With r2SCAN+rVV10, we obtain for V3N2 in R-3c a shear modulus of 139 GPa and a Young's modulus of 363 GPa.
Calculations on the RbF(100)/cubic PbTiO3(100) interface, fit 2 with r2SCAN+rVV10 with HSE06 band edges yield a valence offset (film less substrate) of -3.09 eV and a conduction offset (film less substrate) of 1.95 eV.
Calculations on Ar(110) grown on InGaZnO4(11-20) with r2SCAN+rVV10 yield a work of separation of 0.185 J/m², a shortest distance across of 3.18 Å and an interface dipole of -0.298 eV.
Calculations on cubic Nb3In in Pm-3n, No. 223 with r2SCAN yield a density of 8.75 g/cm³, an energy above competing phases of 33 meV/atom, a cohesive energy of 5.48 eV/atom and a states at Fermi level of 1.62 per eV per atom.
With r2SCAN, we obtain for Ti2ReN in R-3m (partner: Mg(0001)) a work of adhesion to Mg(0001) by r2SCAN of 1.68 J/m², a wetting ratio with Mg(0001) by r2SCAN of 1.38 and an energy of the interface with Mg(0001) by r2SCAN of 0.65 J/m².
Calculations on Ti2GaC(0001) grown on InF3(10-14), fit 2 with r2SCAN+rVV10 (remark: this method failed a lab check: work of separation) yield a work of separation of 4.88 J/m².
With r2SCAN+rVV10, we obtain for Xe(111) grown on BaF2(111) a work of separation of 0.188 J/m², a shortest distance across of 3.74 Å and an interface dipole of -0.140 eV.
With r2SCAN+rVV10, we obtain for rhombohedral Y8CN3 in R-3m, No. 166 a formation energy of -1.1 eV/atom.
Calculations on Pnma BaCeO3(001) on F-43m SiC(110) with r2SCAN+rVV10 with HSE06 band edges yield a valence offset (film less substrate) of -1.69 eV and a conduction offset (film less substrate) of -0.0199 eV.
With r2SCAN with HSE06 band edges, we obtain for Ir3Au deposited on a-HfSiO4 (remark: a learned potential made the glass; doubtful) a hole barrier of 3.81 eV.
With r2SCAN+rVV10 with HSE06 band edges, we obtain for P21/c As2Se3(010) on Ama2 Sr2SnS4(010), fit 3 a valence offset (film less substrate) of 0.159 eV and a conduction offset (film less substrate) of -1.46 eV.
With r2SCAN+rVV10 with HSE06 band edges, we obtain for the monoclinic HfO2(11-1)/monoclinic ZrO2(11-1) interface a valence offset (film less substrate) of 0.0312 eV and a conduction offset (film less substrate) of 0.495 eV.
With r2SCAN+rVV10, we obtain for Co2Al9(101) grown on V2O5(001) (remark: this method failed a lab check: work of separation) a work of separation of 2.96 J/m².
With r2SCAN+rVV10, we obtain for TiN(100) grown on rhombohedral GeTe(11-20) (remark: this method failed a lab check: work of separation) a work of separation of 0.887 J/m².
Calculations on 1L-TiS3/Pt(111) with r2SCAN+rVV10 yield a unrelaxed work of separation of 1.42 J/m², a spacing of 2.30 Å, a work function of the contact of 5.80 eV and a change of vacuum level on adding the sheet of -0.858 eV.
With r2SCAN+rVV10, we obtain for LiI(110) grown on AgScSe2(10-10) a work of separation of 0.461 J/m², a shortest distance across of 2.53 Å and an interface dipole of -1.26 eV.
Calculations on Fm-3m Li2Te(111) on P-3m1 CaMg2Sb2(0001), fit 2 with r2SCAN+rVV10 with HSE06 band edges yield a valence offset (film less substrate) of -1.42 eV and a conduction offset (film less substrate) of 0.328 eV.
With r2SCAN+rVV10 with HSE06 band edges, we obtain for the CuAlS2(101)/Si(110) interface a valence offset (film less substrate) of -0.909 eV and a conduction offset (film less substrate) of 1.11 eV.
Calculations on Ta2C(0001) grown on TiC(100) with r2SCAN+rVV10 yield a work of separation of 4.44 J/m², a shortest distance across of 2.22 Å and a contact potential of 0.457 eV.
Calculations on LiF(100) grown on ilmenite-type CaSnO3(10-14) with r2SCAN+rVV10 yield a work of separation of 0.641 J/m², a shortest distance across of 1.86 Å and an interface dipole of -1.14 eV.
Calculations on trigonal ZrSi2N4 in P-3m1, No. 164 with r2SCAN yield a magnetic moment of 0.0 μB/atom.
Calculations on In(101)/N-terminated Ta2N(11−21) with r2SCAN+rVV10 yield a work of separation of 1.23 J/m², a work of adhesion (at most twice the metal's surface energy) of 1.03 J/m², a contact angle of 0 degrees and a spacing of 1.84 Å.
Calculations on Fm-3m NaCl(100) on P4/nmm AcOBr(001) with r2SCAN+rVV10 with HSE06 band edges yield a valence offset (film less substrate) of -0.369 eV and a conduction offset (film less substrate) of 1.13 eV.
With HSE06 with r2SCAN's spin-orbit shift, we obtain for a bilayer with PtTeS on top of PdS2 a calculated lower sheet's gap of 2.21 eV and a calculated upper sheet's gap of 1.23 eV.